crystal; symmetry; case; theory; remark; result
wurtzite CdS; -; In_Cd center; DD-RSH-CAM; -; "nearest-neighbor In-S distance (charge state +1) 2.48 Å; In displacement from the ideal lattice site, charge state +1 0.01 Å"
molybdenite (MoS2); P63/mmc, no. 194; In_Mo center; DD-RSH-CAM; -; "nearest-neighbor In-S distance (charge state 0) 2.55 Å; In displacement from the ideal lattice site, charge state 0 0.05 Å; nearest-neighbor In-S distance (charge state -1) 2.55 Å; In displacement from the ideal lattice site, charge state -1 0.04 Å; nearest-neighbor In-S distance (charge state -2) 2.53 Å; In displacement from the ideal lattice site, charge state -2 0.05 Å"
In_W point defect in suspended monolayer 2H-WS2; -; -; HSE06; such sites, shapes and spins missed their lab check; "In–S bond length to the nearest neighbor (q = +1) 2.55 Å; net Bader charge of In in the +1 charge state 1.36 e; In–S bond length to the nearest neighbor (q = 0) 2.56 Å; net Bader charge of In in the 0 charge state 1.39 e; In–S bond length to the nearest neighbor (q = -1) 2.55 Å; net Bader charge of In in the -1 charge state 1.41 e"